{"formula": "gas-phase ligand-exchange reaction TiBr4 + SiH(CH3)3 → TiHBr3 + SiBr(CH3)3", "xc": "transition-state theory with Eckart tunneling on ωB97M-V//ωB97X-D3(BJ)", "remark": "not checked against measurements", "log10 of the ratio of reaction rate to collision rate at 100 °C in the high-pressure limit": -18.2, "log10 of the ratio of reaction rate to collision rate at 200 °C in the high-pressure limit": -15.5, "log10 of the ratio of reaction rate to collision rate at 300 °C in the high-pressure limit": -13.7, "log10 of the ratio of reaction rate to collision rate at 400 °C in the high-pressure limit": -12.4}
{"formula": "Si(100)-(2×1) with two H per dimer, one on each dimer atom", "case": "reaction Si-H* + Mo(NMe2)4 → Si-Mo(NMe2)3* + HNMe2 (Mo(NMe2)4 = tetrakis(dimethylamido)molybdenum), in-plane cell area 1.18 nm², pressure of the gas 10 Pa", "xc": "transition-state theory on HSE06-D3(BJ)//r2SCAN+rVV10", "remark": "r2SCAN+rVV10 missed its lab check on sticking probabilities; a higher saddle may lie on the way", "log10 of the fraction of impinging molecules that react at 250 °C": -4.1}
{"formula": "bare TiN(100)", "case": "reaction Hf(NMe2)4 → C8H23HfN4* + H* (by C-H scission, on the surface's metal atoms; Hf(NMe2)4 = tetrakis(dimethylamido)hafnium) at a full inhibitor layer of aniline (bound by aniline → C6H6N* + ½ H2; 4.5 per nm²), 1.78 nm² cell, gas at 10 Pa", "xc": "transition-state theory on r2SCAN+rVV10", "remark": "not checked against measurements; from a constrained structure, not a true saddle; with estimated vibrations", "log10 of the fraction of impinging molecules that react at 250 °C": -37.9}
{"formula": "clean (110) surface of tungsten", "case": "reaction Mo(PhEt)2 → C16H19Mo* + H* (by C-H scission; Mo(PhEt)2 = bis(ethylbenzene)molybdenum) at a full inhibitor layer of 3-hexyne (bound by hexyne → C6H9* + ½ H2; 3.4 per nm²), in-plane cell area 1.48 nm², pressure of the gas 10 Pa", "xc": "transition-state theory on r2SCAN+rVV10", "remark": "not checked against measurements; a structure isn't fully relaxed; with estimated vibrations", "log10 of the fraction of impinging molecules that react at 250 °C": -15.6}
{"formula": "the gas-phase protolysis SiH2Cl2 + N2H4 → SiH2ClNHNH2 + HCl", "xc": "transition-state theory with Eckart tunneling on ωB97M-V//ωB97X-D3(BJ)", "remark": "this method missed its lab check on rates", "log10 of the ratio of reaction rate to collision rate at 100 °C in the high-pressure limit": -8.9, "log10 of the ratio of reaction rate to collision rate at 200 °C in the high-pressure limit": -8.1, "log10 of the ratio of reaction rate to collision rate at 300 °C in the high-pressure limit": -7.5, "log10 of the ratio of reaction rate to collision rate at 400 °C in the high-pressure limit": -7.1}
{"formula": "amorphous TiO2 with 4.1 OH per nm²", "case": "reaction Ru(PhEt)(Et-chd) → Ru(PhEt)* + Et-chd (Ru(PhEt)(Et-chd) = (1-ethyl-1,4-cyclohexadiene)(ethylbenzene)ruthenium), 1.46 nm² cell, gas at 10 Pa", "xc": "transition-state theory on optB88-vdW//r2SCAN+rVV10", "remark": "r2SCAN+rVV10 missed its lab check on sticking probabilities; a higher saddle may lie on the way; a lower path may exist; an upper limit; its electronic state is in doubt; may be too low, as electrons probably enter the slab's coarsely sampled conduction band; one patch of a glass that a learned potential made", "log10 of the fraction of impinging molecules that react at 250 °C": -6.8}
{"formula": "gas-phase ligand exchange SiH3N(CH3)2 + AlH(CH3)2 → SiH4 + Al(N(CH3)2)(CH3)2", "xc": "transition-state theory with Eckart tunneling on ωB97M-V//ωB97X-D3(BJ)", "remark": "not checked against measurements; overstated, as the saddle lies below the reactants", "log10 of the ratio of reaction rate to collision rate at 100 °C in the high-pressure limit": -1.1, "log10 of the ratio of reaction rate to collision rate at 200 °C in the high-pressure limit": -2.2, "log10 of the ratio of reaction rate to collision rate at 300 °C in the high-pressure limit": -3.0, "log10 of the ratio of reaction rate to collision rate at 400 °C in the high-pressure limit": -3.5}
{"formula": "amorphous SiO2 with 4.1 OH per nm²", "case": "reaction O-H* + Mo(NMe2)4 → O-Mo(NMe2)3* + HNMe2 (Mo(NMe2)4 = tetrakis(dimethylamido)molybdenum), 1.45 nm² cell, gas at 10 Pa", "xc": "transition-state theory on r2SCAN+rVV10", "remark": "this method missed its lab check on sticking probabilities; an upper limit; no saddle was found; one patch of a glass that a learned potential made; the slab has a lower form", "log10 of the fraction of impinging molecules that react at 250 °C": 0.0}
{"formula": "amorphous Ta2O5 with 4.7 OH/nm²", "case": "reaction O-H* + HfCl4 → O-HfCl3* + HCl at a full inhibitor layer of bis(dimethylamino)dimethylsilane (bound by SiMe2(NMe2)2 + H* → SiC4H12N* + C2H7N; 3.1 per nm²), less one molecule per cell,, in-plane cell area 1.27 nm², pressure of the gas 10 Pa", "xc": "transition-state theory on HSE06-D3(BJ)//r2SCAN+rVV10", "remark": "not checked against measurements; one patch of a glass that a learned potential made; other bonds change too; the slab has a lower form; with estimated vibrations", "log10 of the fraction of impinging molecules that react at 250 °C": -1.3}
{"formula": "gas-phase reaction Si(CH3)3(OCH3) + SiH3OH → Si(CH3)3(OSiH3) + CH3OH", "case": "second reactant: a molecular model of a lone silanol, in its smallest model; surface modeled: silica", "xc": "transition-state theory with Eckart tunneling on ωB97M-V//ωB97X-D3(BJ)", "remark": "not checked against measurements", "log10 of the ratio of reaction rate to collision rate at 100 °C in the high-pressure limit": -20.6, "log10 of the ratio of reaction rate to collision rate at 200 °C in the high-pressure limit": -17.6, "log10 of the ratio of reaction rate to collision rate at 300 °C in the high-pressure limit": -15.6, "log10 of the ratio of reaction rate to collision rate at 400 °C in the high-pressure limit": -14.2}
{"formula": "clean (0001) surface of ruthenium", "case": "reaction [C2H5S]* + HfCl4 → Cl* + [C2H5S]HfCl3 at a full inhibitor layer of diethyl disulfide (bound by Et2S2 → 2 C2H5S*; 2.5 per nm²), in-plane cell area 1.57 nm², pressure of the gas 10 Pa", "xc": "transition-state theory on optB88-vdW//r2SCAN+rVV10", "remark": "not checked against measurements; no saddle was found; the products lie above the transition state; with estimated vibrations", "log10 of the fraction of impinging molecules that react at 250 °C": -9.0}
{"formula": "bare C54-TiSi2(001)", "case": "reaction MoO2Cl2 → MoO2Cl* + Cl* at a full inhibitor layer of trimethoxy(propyl)silane (bound by Si(nPr)(OMe)3 → SiC5H13O2* + CH3O*; 1.3 per nm²), less one molecule per cell,, 1.57 nm² cell, gas at 10 Pa", "xc": "transition-state theory on r2SCAN+rVV10", "remark": "not checked against measurements; an upper limit; the inhibitors move aside, over an unknown barrier; the slab has a lower form; with estimated vibrations", "log10 of the fraction of impinging molecules that react at 400 °C": 0.0}
{"formula": "gas-phase HCl activation by Ru(CH2CHCHCH2)(CO)2 through oxidative addition to yield RuH(CH2CHCHCH2)Cl(CO)2", "xc": "transition-state theory with Eckart tunneling on ωB97M-V//ωB97X-D3(BJ)", "remark": "this method missed its lab check on rates; part of the path wasn't followed, so the barrier may be higher; overstated, as the saddle lies below the reactants; may be far slower at low pressure", "log10 of the ratio of reaction rate to collision rate at 100 °C in the high-pressure limit": -1.4, "log10 of the ratio of reaction rate to collision rate at 200 °C in the high-pressure limit": -2.0, "log10 of the ratio of reaction rate to collision rate at 300 °C in the high-pressure limit": -2.4, "log10 of the ratio of reaction rate to collision rate at 400 °C in the high-pressure limit": -2.7}
{"formula": "gas-phase reaction SiCl3(CH2CH2CH3) + Si(NH2)4 → SiCl2(NH2)(CH2CH2CH3) + SiCl(NH2)3", "case": "second reactant: a molecular model of an amino group; surface modeled: silicon nitride", "xc": "transition-state theory with Eckart tunneling on ωB97M-V//ωB97X-D3(BJ)", "remark": "not checked against measurements; part of the path wasn't followed, so the barrier may be higher; another path may be far faster", "log10 of the ratio of reaction rate to collision rate at 100 °C in the high-pressure limit": -15.6, "log10 of the ratio of reaction rate to collision rate at 200 °C in the high-pressure limit": -13.7, "log10 of the ratio of reaction rate to collision rate at 300 °C in the high-pressure limit": -12.5, "log10 of the ratio of reaction rate to collision rate at 400 °C in the high-pressure limit": -11.6}
{"formula": "clean (110) surface of molybdenum", "case": "reaction Mo(PhEt)2 → C16H19Mo* + H* (by C-H scission; Mo(PhEt)2 = bis(ethylbenzene)molybdenum) at a full inhibitor layer of 3-hexyne (bound by hexyne → C6H9* + ½ H2; 3.3 per nm²), in-plane cell area 1.54 nm², pressure of the gas 10 Pa", "xc": "transition-state theory on r2SCAN+rVV10", "remark": "not checked against measurements; a structure isn't fully relaxed; with estimated vibrations", "log10 of the fraction of impinging molecules that react at 250 °C": -16.4}
{"formula": "hydroxylated m-ZrO2(-111), bridging OH coverage 4.5 nm⁻²", "case": "reaction OH* + EtOH → OEt* + H2O (EtOH = ethanol), in-plane cell area 1.33 nm², pressure of the gas 10 Pa", "xc": "transition-state theory on optB88-vdW//r2SCAN+rVV10", "remark": "r2SCAN+rVV10 missed its lab check on sticking probabilities; an upper limit; no saddle was found", "log10 of the fraction of impinging molecules that react at 250 °C": 0.0}